formula & case & functional & remark & surface deformation energy [eV] & distortion energy of the adsorbate, E$_{dist}$,ads [eV] & adsorbate-slab interaction energy, excluding deformation energies [eV] & nonlocal dispersion contribution to the adsorption energy [eV] \\
\hline
SiMeCl3 adsorbed on α-cristobalite SiO2(101) with 2.4 OSiMe3 and 2.4 OH per nm² & associative (non-dissociative) adsorption at 0.61 nm⁻² & r²SCAN+rVV10 & one of several forms of this termination & 0.07 & 0.01 & -0.50 & -0.37 \\